DFT results

According to GGA-PBEsol, PbSiP2 (I-42d) (remark: without LO-TO splitting) has a top optical phonon of 492 cm⁻¹. According to HSE, In3Ga2P4As (Imm2, orthorhombic) ((001) in-plane biaxial strain of -1.5%, no out-of-plane cell relaxation) has a lowest optical phonon at the zone centre (negative if imaginary) of 52.87 cm⁻¹. At the r²SCAN level, YTlSnI6 (P312, trigonal) (same cell size and shape as YTlGeI6) shows a computed band gap of 2.7 eV. According to rSCAN, rock-salt sodium bromide ([110] axis strained uniaxially by +2%) has a mean electron mass of 0.32 electron masses. At the SevenNet-0 (machine-learned potential) level, TiNbC (R-3m) shows a bulk modulus of 144 GPa. At the GGA-PBEsol level, YAgCu (I4mm, tetragonal) shows a resistivity times mean free path, ρλ (mean over directions) of 14.35 10⁻¹⁶ Ω m², a resistivity times mean free path, ρλ (in the basal plane) of 13.18 10⁻¹⁶ Ω m², a resistivity times mean free path, ρλ (along c) of 17.46 10⁻¹⁶ Ω m², a Poisson's ratio (Hill average) of 0.344, a longitudinal speed of sound in a polycrystal of 4.155 km/s and a transverse speed of sound in a polycrystal of 2.028 km/s. According to optPBE-vdW, silicon ditelluride (Ibam, orthorhombic) has a computed band gap of 0.2 eV. According to BLYP, Sc2PdAuAg2 (Amm2) (remark: doubtful: it includes the strain energy of another functional's geometry) has an energy of mixing from ScAuAg and ScPdAg in the I4mm structure of -2.604 meV/atom. According to r2SCAN+rVV10, AlBN2 (Pm) (at 5 GPa) has a lattice constant a of 3.071 Å, a lattice constant b of 2.764 Å, a lattice constant c of 4.263 Å, a density of 3.051 g/cm³, a mean distance to the nearest neighbour of 1.527 Å and a shortest distance from Al to its first shell of neighbours of 1.763 Å. In experiments on Rb2PbCl6 (Fm-3m), the formation enthalpy is -1293 kJ/mol (single crystal, 298 K). According to PET-OMat-S (machine-learned potential), Rb2PbCl6 (P-3m1) has an energy of formation of -1.5 eV per atom. According to r²SCAN, dimagnesium iron hexahydride (Fm-3m, cubic) (at 5 GPa) (remark: doubtful) has a hole mass (harmonic mean over directions) of 6.982 m_e. Experiment gives unstrained CuGaTe2 (chalcopyrite, I-42d) a band gap of 1.18 eV. At the PBEsol+D3(BJ) level, chalcopyrite copper gallium ditelluride ([110] axis strained uniaxially by -1.5%) shows a computed smallest direct gap of 0.503 eV.